{"compound": "GaLa2N3", "space_group": "C2/c, No. 15", "method": "r2SCAN meta-GGA", "stiffness matrix element C11 [GPa]": 177, "stiffness matrix element C12 [GPa]": 81.5, "stiffness matrix element C13 [GPa]": 85.6, "stiffness matrix element C22 [GPa]": 248, "stiffness matrix element C23 [GPa]": 97.7, "stiffness matrix element C33 [GPa]": 270}
{"compound": "CoDy6Te2", "space_group": "P-62m, No. 189", "method": "r2SCAN+rVV10", "cobalt electric field gradient (V_zz) [×10²¹ V/m²]": 6.34, "asymmetry parameter of the electric field gradient at Co": 0.00, "magnitude of the Co quadrupole coupling constant [MHz]": 64.4, "Co NQR frequency ν_NQR (highest line) [MHz]": 13.8, "tellurium electric field gradient (V_zz) [×10²¹ V/m²]": -9.12, "asymmetry parameter of the electric field gradient at Te": 0.00}
{"compound": "AlIn2MgSr", "space_group": "I-4m2, No. 119", "method": "r2SCAN meta-GGA", "formation enthalpy [eV atom⁻¹]": -0.4}
{"compound": "Au7Ge2Sn2", "space_group": "C2/m, No. 12", "method": "r2SCAN meta-GGA", "volume [Å³/atom]": 21}
{"compound": "Ca5FP3", "space_group": "P63/mcm, No. 193", "method": "r2SCAN shifted to the HSE06 gap", "static refractive index n(0)": 2.73, "high-frequency relative permittivity": 7.47, "RI at 589 nm": 3.18, "birefringence Δn at long wavelengths": 0.087, "birefringence (λ = 589 nm)": 0.086, "threshold energy for direct absorption of 1 per micrometer [eV]": 1.52}
{"compound": "Ca2LaMoO6", "space_group": "P-1, No. 2", "method": "r2SCAN+U shifted to the HSE06 gap", "index of refraction at 589 nm along a principal axis tilted 6° from b": 2.03, "refractive index n for 589 nm light polarised at 56° to the c axis": 2.12, "index of refraction at 34° to the a-axis for a wavelength of 589 nm": 2.24}
{"compound": "GeNSnSr2", "space_group": "P21/m, No. 11", "method": "r2SCAN+rVV10", "abs. cross section per particle volume (small sphere in water, 400–700 nm) [μm²/μm³]": 12, "abs. cross section per particle volume (small sphere in water, 700–1350 nm) [μm²/μm³]": 4.3}
{"compound": "MnAlP", "space_group": "Pnma", "method": "r2SCAN meta-GGA", "formation enthalpy [eV atom⁻¹]": -0.4}